Computed values

With rVV10, we obtain for S_Pt⁰ (site 3 of 3) in SnPt3S4Se4 (space group #10) (24 atoms per supercell) a calculated energy gap between occupied and unoccupied states of 0.000 eV.